[DFT (r2SCAN)] Ti on the Ru sublattice at the Σ9 (221)[1-10] symmetric tilt GB of CsCl-ordered RuAl, energetically preferred site, 0.80 nm² of boundary area per solute atom: shortest Ti-Ru distance from the solute = 2.50 Å, shortest Ti-Al distance from the solute = 2.63 Å, net atomic charge of the Ti solute (Bader) = 1.27 e, on-site moment of the Ti solute by Hirshfeld population analysis = 0.00 μB, V_Vor(Ti solute) = 14.9 Å^3